DFT results

With DFT (PBEsol), we obtain for Ni8Zn in I4/mmm (+2% uniaxial deformation along [110]) a density of states within about 0.2 eV of the Fermi level of 1.566 states/eV per atom, a spin polarisation near the Fermi level of -69.35 %, a largest spin moment on one atom of 0.515 μB, an energy relative to the unstrained cell of 2.174 meV/atom and a uniaxial stress, positive in tension of 3.240 GPa. Calculations on LaZr2Ge in Cmcm with r2SCAN+SOC yield a density of states within about 0.2 eV of the Fermi level of 1.066 states/eV per atom. With r2SCAN meta-GGA, we obtain for V2MnSn5Si in C2 ((001)-plane biaxial strain: +3.6%, cell clamped out of plane) a density of states within about 0.2 eV of the Fermi level of 0.662 states/eV per atom, a spin polarisation near the Fermi level of 2.91 %, a largest spin moment on one atom of 3.748 μB, an energy relative to the unstrained cell of 10.40 meV/atom and a mean in-plane stress, positive in tension of 2.257 GPa. With rMS-RPBEl, we obtain for BaMn2PAs in I4mm a density of states within about 0.2 eV of the Fermi level of 0.601 states/eV per atom, a spin polarisation near the Fermi level of -18.31 % and a largest spin moment on one atom of 1.942 μB. With DFT (PBEsol), we obtain for B2 IrAl (+3% uniaxial deformation along [110]) (remark: doubtful) a density of states within about 0.2 eV of the Fermi level of 0.398 states/eV per atom. With r2SCAN meta-GGA, we obtain for Cu4Ag3Sn3 in P3m1 ((0001)-plane biaxial strain: -1.5%) a density of states within about 0.2 eV of the Fermi level of 0.347 states/eV per atom, an energy relative to the unstrained cell of 2.875 meV/atom and a mean in-plane stress, positive in tension of -1.597 GPa. With HSE12s+SOC, we obtain for Y3Ru2Al in P4/mmm (using the Y3Ru2In cell parameters) a density of states within about 0.2 eV of the Fermi level of 0.475 states/eV per atom. With HSE06 hybrid DFT, we obtain for Ta5Au in C2/m a density of states within about 0.2 eV of the Fermi level of 0.593 states/eV per atom.